Computed values

bare Ge(100), with buckled dimers (p(2×2)) versus amorphous SiO2 with 4.1 OH per nm², initial uptake of GeH4 with no inhibitor, precursor at 10 Pa by transition-state theory on HSE06-D3(BJ)//r2SCAN+rVV10 (no better than guessing on published processes) (remark: r2SCAN+rVV10 missed its lab check on sticking probabilities; first steps on ideal surfaces, not a film's selectivity; one patch of a glass that a learned potential made; the reference surface relaxed to a lower form; the slab has a lower form; this approach missed its lab check on selectivity; uptake on bare Ge may be too low) → log10 R$_{uptake}$(bare Ge) − log10 R$_{uptake}$(SiO$_2$) at 400 °C 9.5